Calculated properties

At the DFT (r2SCAN) level, a Si dangling bond (backed by one Ge, one O and one Si) near the interface of HfO$_2$/SiO$_2$ on Si$_{0.5}$Ge$_{0.5}$(001) strained to Si (0.4 Å into the Si0.5Ge0.5 from interface 4, the lower (001) face of Si0.5Ge0.5 against SiO2, total charge 0, reaction: Si-H + H2O → Si-OH + H2) (remark: one path at one site in one model; the products have a lower arrangement; not checked against measurements) shows a FS energy vs. lone neutral passivated center and H$_2$O(g) of -0.41 eV.
At the r²SCAN+rVV10 level, a Ge dangling bond (backed by two Ge and one O) near the interface of HfO2 on Ge(001) (0.4 Å into the Ge from interface 2, the lower (001) face of Ge against HfO2, total charge 0, reaction: Ge-H + H2O → Ge-OH + H2) (remark: one path at one site in one model; an end point may not be fully relaxed; may include a change elsewhere in the stack; not checked against measurements) shows a FS energy vs. lone neutral passivated center and H$_2$O(g) of -0.49 eV.